amorphous Zn74Ge26 oxide by r²SCAN+rVV10 (remark: a learned potential made the glass) -> mass density (ρ) 5.169 g/cm^3, elastic modulus 84.9 GPa, mean coordination of the cations 4.23, mean bond length ⟨d⟩ 1.932 angstrom, energy of formation ΔEf -1.63 eV/atom
amorphous Ga69Zn19In12 oxide by r²SCAN+rVV10 (remark: a learned potential made the glass) -> mass density (ρ) 5.504 g/cm^3, elastic modulus 110 GPa, mean coordination of the cations 4.67, mean bond length ⟨d⟩ 1.949 angstrom, energy of formation ΔEf -1.90 eV/atom
amorphous Te₄₉Se₃₉Sb₁₂ by r²SCAN+rVV10 (remark: a learned potential made the glass) -> mass density (ρ) 5.377 g/cm^3, elastic modulus 18.2 GPa, average atomic coordination 2.30, mean bond length ⟨d⟩ 2.689 angstrom, energy of formation ΔEf 0.0287 eV/atom
amorphous SiO₂-Al₂O₃ (molar ratio 79.5:20.5) by r²SCAN+rVV10 (remark: a learned potential made the glass) -> mass density (ρ) 2.376 g/cm^3, elastic modulus 80.8 GPa, mean coordination of the cations 4.01, mean bond length ⟨d⟩ 1.667 angstrom, energy of formation ΔEf -2.99 eV/atom
amorphous SiO₂-K₂O (molar ratio 83:17) by r²SCAN+rVV10 (remark: a learned potential made the glass) -> mass density (ρ) 2.242 g/cm^3, elastic modulus 39.8 GPa, mean coordination of the cations 4.72, mean bond length ⟨d⟩ 2.132 angstrom, energy of formation ΔEf -2.84 eV/atom
amorphous Zr₆₅Cu₂₅Al₁₀ by r2SCAN meta-GGA (remark: a learned potential made the glass) -> mass density (ρ) 6.588 g/cm^3, average atomic coordination 12.1, mean bond length ⟨d⟩ 3.022 angstrom, energy of formation ΔEf -0.0714 eV/atom
amorphous As10Te50Se40 by r²SCAN+rVV10 (remark: a learned potential made the glass) -> mass density (ρ) 5.173 g/cm^3, elastic modulus 16.7 GPa, average atomic coordination 2.24, mean bond length ⟨d⟩ 2.620 angstrom, energy of formation ΔEf 0.0793 eV/atom
amorphous Ag21Te70Se9 by r²SCAN+rVV10 (remark: a learned potential made the glass) -> mass density (ρ) 6.435 g/cm^3, elastic modulus 27.8 GPa, average atomic coordination 3.44, mean bond length ⟨d⟩ 2.837 angstrom, energy of formation ΔEf 0.0621 eV/atom
amorphous Fe₇₆B₂₄ by r2SCAN meta-GGA (remark: a learned potential made the glass) -> mass density (ρ) 7.269 g/cm^3, average atomic coordination 12.1, mean bond length ⟨d⟩ 2.452 angstrom, energy of formation ΔEf 0.00625 eV/atom
amorphous Fe₇₆Co₁₄B₁₀ by r2SCAN meta-GGA (remark: a learned potential made the glass) -> mass density (ρ) 7.664 g/cm^3, average atomic coordination 12.5, mean bond length ⟨d⟩ 2.522 angstrom, energy of formation ΔEf 0.0593 eV/atom
amorphous Si49Al24La22Sr5 oxide by a learned potential -> mass density (ρ) 3.490 g/cm^3, atomic number density ρ0 69.11 atoms/nm³, average cation CN 4.864
amorphous Sn54Ge26W20 oxide by r²SCAN+rVV10 (remark: a learned potential made the glass) -> mass density (ρ) 5.894 g/cm^3, elastic modulus 80.6 GPa, mean coordination of the cations 5.31, mean bond length ⟨d⟩ 1.959 angstrom, energy of formation ΔEf -1.80 eV/atom